1. TlHfO(AsO4) in P41: r2SCAN magnetic moment 0.00 μB per atom
2. KNaZnB2O5 in P-1: r2SCAN formation energy -2.27 eV per atom